Computed values

formula & symmetry & case & functional & remark & result & experiment \\
\hline
ordered YInAl$_{0.5}$Ga$_{1.5}$O$_{6}$ & R3, No. 146 & - & DFT (r2SCAN) & doubtful: it includes the strain energy of another functional's geometry & energy of mixing from YInGa2O6 and YInAl2O6 in the R3 structure -0.600 meV/atom & - \\
ordered CuGa$_{0.5}$Al$_{0.5}$Se$_{2}$ & I$\bar{4}$, No. 82 & neutral Al vacancy defect, 40-site supercell, all Δμ = 0 relative to the elemental phases & optB88-vdW & doubtful: it includes the strain energy of another functional's geometry & formation energy 2.34 eV & - \\
N1 W1(10$\bar{1}$0) surface & P6$_{3}$mc, No. 186 & 5.0 Å thin film & DFT (PBE) & - & work function 5.05 eV & N1 W1 (phase not stated): work function = 5 eV \\
Ca2 In1(010) surface & Pnma, No. 62 & 10.6 Å thin film & WC & doubtful: it includes the strain energy of another functional's geometry & surface energy 0.82 J/m² & - \\
ordered In$_{0.8}$Ga$_{0.2}$P$_{0.2}$As$_{0.8}$ & I$\bar{4}$m2, No. 119 & - & AM05 & - & lowest optical phonon at the zone centre (negative if imaginary) 44.87 cm⁻¹ & - \\
Au3AgIn & P3m1 & (11-20) surface, 9.2 Å film & DFT (r2SCAN) & - & density of states within about 0.2 eV of the Fermi level 0.333 states/eV per atom & - \\
ε-Ti$_{2}$N(001) surface & - & 4.6 Å thin film & DFT (PBEsol) & doubtful: it includes the strain energy of another functional's geometry & surface energy 3.00 J/m² & - \\
Ba2CaMoO6 & Fm-3m & (110) surface, 8.8 Å film & DFT (PBEsol) & - & surface energy 0.96 J/m² & - \\